gaseous CrMe, name: methylchromium by binary-encounter-Bethe (BEB) theory on G0W0 levels//ωB97X-D3(BJ) (remark: not checked against measurements) → total cross section for ionization by electron impact at 8 eV 0.0736 Å², total cross section for ionization by electron impact at 10 eV 0.672 Å², total cross section for ionization by electron impact at 12 eV 1.42 Å², total cross section for ionization by electron impact at 15 eV 2.71 Å², total cross section for ionization by electron impact at 20 eV 4.56 Å², total cross section for ionization by electron impact at 30 eV 6.86 Å²
gaseous Ni(N2), name: (dinitrogen)nickel by binary-encounter-Bethe (BEB) theory on G0W0 levels//ωB97X-D3(BJ) (remark: not checked against measurements) → total cross section for ionization by electron impact at 8 eV 0.278 Å², total cross section for ionization by electron impact at 10 eV 0.955 Å², total cross section for ionization by electron impact at 12 eV 1.57 Å², total cross section for ionization by electron impact at 15 eV 2.33 Å², total cross section for ionization by electron impact at 20 eV 3.71 Å², total cross section for ionization by electron impact at 30 eV 5.83 Å²
gaseous Ir(NMe2)2, name: bis(dimethylamido)iridium by binary-encounter-Bethe (BEB) theory on Hartree-Fock orbitals with an ωB97M-V threshold (remark: not checked against measurements; its ionization threshold is unsure) → total cross section for ionization by electron impact at 8 eV 0.0545 Å², total cross section for ionization by electron impact at 10 eV 0.601 Å²
gaseous Mo(CO)5(OH2), name: aquapentacarbonylmolybdenum by binary-encounter-Bethe (BEB) theory on G0W0 levels//ωB97X-D3(BJ) (remark: not checked against measurements) → total cross section for ionization by electron impact at 8 eV 0.139 Å², total cross section for ionization by electron impact at 10 eV 1.27 Å², total cross section for ionization by electron impact at 12 eV 2.32 Å², total cross section for ionization by electron impact at 15 eV 3.82 Å², total cross section for ionization by electron impact at 20 eV 8.31 Å², total cross section for ionization by electron impact at 30 eV 15.6 Å²